Simulation summary

According to a learned potential, on slabs that it relaxed and DFT didn't, Mg2Ir5B2Sb [P4/mbm, No. 127] has a ⟨γ⟩_Wulff (MLIP-relaxed slabs, not DFT-relaxed) of 1.86 J m-2, a relative area of the predominant {hkl} family on the equilibrium crystal shape (ECS), from MLIP-optimized slabs without DFT reoptimization of 35 %, a flatness of the Wulff construction from slabs optimized with a machine-learned interatomic potential and not with DFT of 1, an equilibrium crystal shape (ECS) elongation from MLFF-relaxed slabs without DFT relaxation of 1.06 and a sphericity of the equilibrium crystal shape from slabs relaxed with a machine-learning potential rather than DFT of 0.95.
According to r²SCAN, cubic diamond (carbon) has a total magnetic moment per atom of 0.00 μB per atom.
At the VASP (PBEsol with hybrid band edges) level, MoS2, doped with 10^15.7 cm⁻³ Nb, grown at 675 °C with anion share 1 shows a log10 hole carrier concentration (cm-3) of 15.52, a log10 of the solubility limit in cm⁻³ of 20.29 and a dopant chemical potential relative to saturation of -1.39 eV.
At the HSE06 level, sodium hexafluoroplumbate(IV) (Na2PbF6) [P42/mnm, No. 136] shows a computed Eg^dir of 5.68 eV.